Simulation summary

Compound & Symmetry & Theory & Result & expt. \\
\hline
cubic NbPt6Ga & #225 & r2SCAN & density 18.06 g/cm³; formation energy with respect to competing phases 62 meV atom⁻¹; cohesive energy per atom 5.97 eV per atom; DOS(E_F) 0.30 per eV per atom & - \\
rock-salt BaS & #225 & r2SCAN & calculated smallest valence-to-conduction band separation at the same k-point 2.67 eV & smallest direct gap 3.94 eV (NaCl type, single crystal, 2 K, direct gap at X point) \\
Cd2ZnSe3 & Cmc21 & r2SCAN & density 5.48 g/cm³; formation energy with respect to competing phases 4 meV atom⁻¹; cohesive energy per atom 2.66 eV per atom & - \\
triclinic SrB4O6F2 & #2 & HSE06 & calculated electronic band gap 7.77 eV & - \\